Calculated properties

r2SCAN+rVV10 gives BaAuGe (P63/mmc) an energy of formation of -0.7 eV per atom.
r2SCAN+rVV10, averaged at 300 K gives Hg2SiO4 (#70) a mean hole mass of 1.97 mₑ.
r2SCAN gives YGaS2 (R-3m) an electronic permittivity of 7.54.
r2SCAN predicts that CuAuCl4 (#15) has an electron mass in the lightest direction of 0.78 mₑ, an electron mass in the heaviest direction of 2.20 mₑ, a density-of-states mass of the electrons of 1.59 mₑ, an electrons' distance to the next band at their edge of 0.29 eV, an electrons' least distance to the next band, among the states near their edge of 0.05 eV and a hole mass in the lightest direction of 2.25 mₑ.
HSE06 gives CaCl2 (#136) a net moment of 0.0 μB per atom.
r2SCAN+rVV10 predicts that PtSc6Br10 (#2) has a volume of 27 Å³ per atom.
r2SCAN+rVV10 predicts that LiMgCl3 (#148) has an energy of formation of -2.2 eV per atom.
PBEsol, quasi-harmonic to first order gives WReO6 (#225) a mean linear thermal expansion at 300 K by PBEsol of 0.8 10⁻⁶/K, a mean linear thermal expansion from 300 to 1000 K by PBEsol of 1.9 10⁻⁶/K, a mean Grüneisen parameter at 300 K by PBEsol of 0.26 and a thermal pressure coefficient at 300 K by PBEsol of 0.59 MPa/K.
r2SCAN gives Hf2PbC (#194) an energy of formation of -0.7 eV per atom.
r2SCAN gives NbPtSn (#216) an energy of formation of -0.4 eV per atom.
r2SCAN+rVV10 gives NaCuZnTe2 (#119) a net moment of 0.0 μB per atom.
PBEsol, Reuss's bound at 300 K gives BaC6 (R-3m) a Reuss bulk modulus at 300 K by PBEsol of 104 GPa.
r2SCAN+rVV10 gives CsCl-type BaTe a net moment of 0.0 μB per atom.
r2SCAN gives TiMoH3 (#67) a volume of 8 Å³ per atom.
r2SCAN+rVV10 predicts that NaBeP (#129) has a net moment of 0.0 μB per atom.
r2SCAN gives Li2MgSiS4 (#121) a density of 2.02 g/cm³, an energy above competing phases of 14 meV/atom and a cohesive energy of 4.00 eV/atom.
PBEsol predicts that RuO2 (P42/mnm) has a density of 7.17 g/cm³ and a states at Fermi level of 0.57 per eV per atom. Measurements on it find a density of 7 g/cm³.
r2SCAN+rVV10 predicts that TlScS2 (R-3m) has an energy of formation of -1.6 eV per atom.
r2SCAN, of the electrons alone, at long wavelengths gives DyBO3 (#19) a refractive index of 1.800 and a birefringence of 0.067.
r2SCAN predicts that La2C2Cl (#152) has a density of 5.36 g/cm³, a cohesive energy of 5.99 eV/atom and a states at Fermi level of 0.332 per eV per atom.
r2SCAN+rVV10 gives ZrGeTe4 (#36) an exfoliation energy of 22.6 meV/Å².
rev-vdW-DF2 predicts that AuSe6Cl2 (#2) has an energy of formation of -0.1 eV per atom.
r2SCAN with independent particles and HSE06's gap, at 589 nm gives Ge2ON2 (#36) a birefringence at 589 nm, if that lies below the direct gap of 0.096 and a refractive index at 589 nm, if that lies below the direct gap of 1.93.
r2SCAN+rVV10 predicts that HgZn2S3 (#9) has a volume of 21 Å³ per atom.
r2SCAN predicts that Mg(ClO2)2 (C2) has a density of 2.45 g/cm³, an energy above competing phases of 369 meV/atom and a cohesive energy of 2.81 eV/atom.
r2SCAN+U predicts that KAgNiF6 (#216) has a net moment of 0.0 μB per atom.
PBEsol gives PbZn2S2 (#156) a volume of 22 Å³ per atom.
r2SCAN+rVV10 gives CuI (Cmcm) a barrier to sliding of 5.40 meV/Å² and a barrier to sliding, at the harder gap if there are two of 5.40 meV/Å².
r2SCAN predicts that HfTiTc (#107) (remark: the magnetic order is undecided) has a net moment of 0.4 μB per atom.
r2SCAN gives RbSnIO6 (#149) an energy of formation of -1.2 eV per atom.
r2SCAN, of the electrons alone, at long wavelengths gives Cs2K7O3I3 (#123) a birefringence of 0.043 and a refractive index of 1.747.
rev-vdW-DF2 predicts that orthorhombic TlI has a calculated excess of a free layer's least direct gap over its band gap of 0.00 eV, a depth of a free layer's highest filled level below the vacuum's of 5.37 eV, a step in the vacuum level across a free layer of 0.00 eV, a calculated excess of a free layer's band gap over the crystal's of 0.69 eV and a net moment of a free layer of 0 μB per nm².